Calculated properties

r²SCAN predicts that Ru₂Ge (Pnma) has a rigidity modulus of 98.9 GPa, a Young's modulus of 263 GPa, a Poisson's ratio ν of 0.33, a calculated density of 11.1 g/cm3, a bulk modulus −V(∂P/∂V) of 253 GPa and an elastic anisotropy (universal index) of 0.16.
r²SCAN predicts that WC-type CrC (P6̄m2) has a shortest Cr–C bond length of 2.03 angstrom.
r²SCAN predicts that FeGd₄O₄Se₄ (C2/m) has a main component Vzz of the EFG tensor at Fe of -7.63 ×10²¹ V/m² and an iron electric field gradient (EFG) asymmetry parameter of 0.12.
r²SCAN predicts that Sn₂La₄As (I4̄2d) has a shortest La–As bond length of 3.09 angstrom and a shortest La–Sn bond length of 3.22 angstrom.
r2SCAN+U gives MgFeVP₄O₁₄ (P1) a main component Vzz of the EFG tensor at V of -5.92 ×10²¹ V/m², a vanadium electric field gradient (EFG) asymmetry parameter of 0.58, an abs(CQ) for V of 7.45 MHz and a V NQR frequency ν_NQR (highest line) of 1.54 MHz.
r2SCAN+rVV10 gives SnLa₆Se₅ (C2/m) an electronic density of states N(EF) with SO coupling of 0.47 per eV per atom.
r²SCAN gives CrMo₆W₅ (Immm) an atomic volume of 15.5 Å³/atom.
r2SCAN+U gives VSbO₂Br (P2₁/m) an energy above the convex hull of 196 meV/atom, a calculated density of 5.30 g/cm3 and a SOC-corrected formation energy of -1.496 eV/atom.
r²SCAN gives Au₂Pt₅Mn (I4/mmm) a magnetisation μ0M of 0.52 T and an electron spin polarisation at εF of -2 %.
r²SCAN gives Cu₃Ir₂ (R3̄m) an electronic density of states N(EF) with SO coupling of 0.59 per eV per atom and a cohesive energy including spin-orbit coupling of 4.83 eV/atom.
r2SCAN+U shifted to the HSE06 gap gives K3Mn2Cl2F5 (I4/mmm) a threshold energy for direct absorption of 1 per micrometer of 6.33 eV, a calculated energy difference ΔE (absorption onset minus band gap) of 0.89 eV, a threshold energy for direct absorption of 10 per micrometer of 7.38 eV, an optical absorption coefficient for vertical transitions at a wavelength of 589 nm of 0.00 per μm and a η_max of an ideal 0.5 μm thick solar cell (direct transitions only) of 0.0 %.
r²SCAN predicts that YScOsO6 (P-31c) has a Curie transition temperature of 198 K, a magnetic ordering temperature in the mean-field approximation of 251 K, a Weiss temperature of 251 K and a magnon energy bandwidth of 87 meV.
r²SCAN gives AlZn₃Sc₂ (Fmmm) a (ρλ)_max (worst transport axis) of 15.8 ×10⁻¹⁶ Ω m² and a transport spin polarization Pt of -12 %.
r²SCAN predicts that ordered Sr₀.₅Ca₀.₅Zn₂ (Imm2) has a reflectivity at 450 nm of 63 %, a reflectivity at 550 nm of 65 %, a reflectivity at 633 nm of 64 % and a reflectivity at 650 nm of 62 %.
r2SCAN+rVV10 gives InLa₃Se₂ (Immm) a reflectance dip wavelength of 390 nm and a reflectance at the dip of 22 %.
r²SCAN predicts that Cu₃Pt₂Pd₂ (C2/m) has an average Bader charge of Pd of -0.02 e, an average Bader charge of Pt of -0.43 e and an average Bader charge of Cu of 0.31 e.